First-principles data

Formula & System & Method & Remark & Result \\
\hline
W(110), with half a layer of O in threefold hollows (2×1) & MoCl5 adsorbed on a full inhibitor layer of butanethiol (bound by BuSH → C4H9S* + ½ H2; 5.3 per nm²), 1.70 nm² cell & rev-vdW-DF2//r2SCAN+rVV10 & not checked against measurements; the adsorbed precursor is ionized, so this holds only at about one per cell & molecular adsorption energy (negative if bound) -1.14 eV \\
amorphous HfO2 with 6.7 OH per nm² & reaction [C3H3N2]H* + HfCl4 → [C3H3N2]HfCl3* + HCl at a full inhibitor layer of imidazole (bound by imidazole + OH* → C3H3N2* + H2O; 3.3 per nm²), 1.19 nm² cell, gas at 10 Pa & transition-state theory on HSE06-D3(BJ)//r2SCAN+rVV10 & not checked against measurements; an unconfirmed saddle; one patch of a glass that a learned potential made; with estimated vibrations & log10 of the rate constant of the reaction from the adsorbed state in s⁻¹ (250 °C) -9.0 \\
bare Ru(0001) & reaction Ru(tmm)(CO)3 → Ru(tmm)(CO)2* + CO* (Ru(tmm)(CO)3 = tricarbonyl(trimethylenemethane)ruthenium) at a full inhibitor layer of (dimethylamino)dimethyl(octyl)silane (bound by SiMe2(nOct)(NMe2) → SiC12H28N* + ½ H2; 1.9 per nm²), less one molecule per cell,, 1.57 nm² cell & r2SCAN+rVV10 & not checked against measurements; the reference layer relaxed to a lower form & reaction energy (from the separated reactants to the adsorbed products) -3.54 eV \\
bare Cu(111) & reaction Mo(PhEt)2 → MoC8H10* + C8H10* (Mo(PhEt)2 = bis(ethylbenzene)molybdenum), 1.48 nm² cell, gas at 10 Pa & transition-state theory on optB88-vdW//r2SCAN+rVV10 & r2SCAN+rVV10 missed its lab check on sticking probabilities; crowded by its periodic images; the adsorbed molecule is an ion; the path was followed in a higher electronic state; the saddle may be that of another motion; with estimated vibrations & Arrhenius activation energy of the reaction from the adsorbed state (250 °C) 1.52 eV; log10 of the rate constant of the reaction from the adsorbed state in s⁻¹ (250 °C) -1.8 \\
bare TiN(100) slab & Mo(CO)6 adsorbed, 1.16 nm² cell & optB88-vdW//r2SCAN+rVV10 & not checked against measurements & molecular adsorption energy (negative if bound) -1.33 eV \\
SiOCH, modeled as methylated amorphous SiO$_2$ with 2.8 Si-CH$_3$ and 1.4 OH per nm² & (1,3-cyclohexadiene)(methylcyclopentadienyl)iridium adsorbed on a full inhibitor layer of (dimethylamino)trimethylsilane (bound by SiMe3(NMe2) + H* → SiC3H9* + C2H7N; 0.7 per nm²), 1.45 nm² cell & r2SCAN+rVV10 & one patch of a glass that a learned potential made; the slab may have a lower form & shortest distance from the molecule's H to the surface's O 2.41 Å; height of the precursor's Ir above the undisturbed layer's top heavy atom 0.1 Å; net Bader charge of the adsorbed molecule 0.01 e \\